Computed values

formula; space group; system; theory; remark; thermopower S with 1e+18 carriers/cm³ at 300 K [uV/K]; thermopower S with 1e+19 carriers/cm³ at 300 K [uV/K]; thermopower S with 1e+20 carriers/cm³ at 300 K [uV/K]; thermopower S with 1e+21 carriers/cm³ at 300 K [uV/K]
F₈TiZn₂; C2/m; conduction electrons; r2SCAN + SOC; The electrons are so heavy that they may hop rather than move in bands, which the calculation assumes; -718; -520; -324; -145